Computed values

Formula & System & Theory & Remark & Result \\
\hline
an O vacancy near the interface of SiO2 on the polar faces of 4H-SiC & 5.0 Å into the amorphous SiO2 from interface 1, the Si face, (0001), of 4H-SiC against SiO2 & HISS & one site in one model; the same calculation in HSE06 missed its lab check & +2/0 trap level above the valence band edge of 4H-SiC 0.39 eV \\
O_i near the Al$_{2}$O$_{3}$/4H-SiC(0001) interface & 0.4 Å into the amorphous Al2O3 from interface 2, the C face, (000-1), of 4H-SiC against Al2O3, bonded to 3 Si at charge +2, bonded to 2 Al + 1 C at charge -2 & HISS & one site in one model; a metastable level in HSE06; includes a wider rearrangement of the stack; the defect moves or rebonds away from this site; the same calculation in HSE06 missed its lab check & 0/-2 trap level above the valence band edge of 4H-SiC 1.08 eV \\